r2SCAN+rVV10 gives Bi3Se2S2 (space group C2/m, no. 12) a density of 6.86 g cm⁻³, an energy above the convex hull of competing phases of 133 meV atom⁻¹, an atomization energy per atom of 3.01 eV atom⁻¹ and a density of states at the Fermi energy of 0.38 per eV per atom.